Simulation summary

When the tetragonal RbAlF4(100)/trigonal MgAl2C2(10-11) interface is calculated with r²SCAN+rVV10, the ideal work of separation (W_sep) is 0.664 J/m2, the minimum distance across the interface d_min is 1.83 Å and the interfacial dipole energy is -0.896 eV.
When the rhombohedral LiRhO2(0001)/tetragonal TaBO4(100) interface is calculated with r²SCAN+rVV10, the ideal work of separation (W_sep) is 0.996 J/m2, the minimum distance across the interface d_min is 2.05 Å and the interfacial dipole energy is -1.33 eV.
When a NiSc/a-SiO2 stack is calculated with r2SCAN (remark: a learned potential made the glass), the effective gate work function φm,eff is 3.35 eV, the vacuum work function of the electrode cleaved from the insulator is 2.99 eV and the work of adhesion Wad for rigid separation is 2.29 J/m2.
We ran r²SCAN+rVV10 with HSE06 band edges on rhombohedral CuAlO2(01-12) covered by orthorhombic ScSi(010) (remark: this method failed a lab check: a barrier's change between two metals on one substrate) and found that its Schottky barrier height for electrons is 1.04 eV and its Schottky barrier height for holes is 2.46 eV.
When Pd2Ge on Cd2SeTe(001) is calculated with r2SCAN, the interface energy is 0.789 J/m2.
We ran r²SCAN+rVV10 with HSE06 band edges on F-43m CdS(110) on Fm-3m Rb2Se(110) and found that its band offset VBM(CdS) − VBM(Rb2Se) is -0.318 eV and its band offset CBM(CdS) − CBM(Rb2Se) is -0.839 eV.
We ran r²SCAN+rVV10 on the cubic Li3NbO4(110)/trigonal SiO2(01-11) interface and found that its minimum distance across the interface d_min is 1.63 Å.
When the orthorhombic TiSi(110)/cubic GeTe(110) interface is calculated with r²SCAN+rVV10, the minimum distance across the interface d_min is 2.44 Å and the interfacial dipole energy is -0.405 eV.
We ran r²SCAN+rVV10 on a W(110) coating on fluorite-structured BaF2(110) (remark: this method failed a lab check: a work of adhesion's change between two substrates) and found that its separation work is 0.610 J/m2, its metal–substrate work of adhesion Wa (not exceeding 2σ_metal) is 0.611 J/m2 and its Young–Dupré contact angle is 148 °.
We ran r²SCAN+rVV10 with HSE06 band edges on cubic KTaO3(100) grown on tetragonal Cu2HgGeS4(001) and found that its band offset VBM(KTaO3) − VBM(Cu2HgGeS4) is -2.34 eV and its band offset CBM(KTaO3) − CBM(Cu2HgGeS4) is 0.00225 eV.
We ran r²SCAN+rVV10 on the orthorhombic NiSb2(110)/tetragonal ZnGeAs2(110) interface (remark: this method failed a lab check: work of separation) and found that its ideal work of separation (W_sep) is 1.16 J/m2.
We ran r2SCAN on the a-Nd0.7Al0.3O1.5/4H-SiC heterojunction (remark: a learned potential made the glass) and found that its insulator density is 5.80 g/cc and its optical dielectric constant of the insulator is 3.73.
When the (0001) surface of Y5Pb3 (space group P63/mcm) is calculated with r2SCAN, the surface energy σ is 1.0 J/m2.
When the cubic ThRh3(110)/tetragonal CuAlS2(101) interface is calculated with r²SCAN+rVV10, the minimum distance across the interface d_min is 2.21 Å and the interfacial dipole energy is -1.15 eV.
When R-3m Sb2Te3(0001) on Pmn21 Cu2CdGeS4(010) is calculated with r²SCAN+rVV10 with HSE06 band edges, the band offset VBM(Sb2Te3) − VBM(Cu2CdGeS4) is 1.00 eV and the band offset CBM(Sb2Te3) − CBM(Cu2CdGeS4) is -0.485 eV.
When Cs2ZrO3 (space group Cmcm) is calculated with r2SCAN, the formation energy from the elements is -2.7 eV/atom.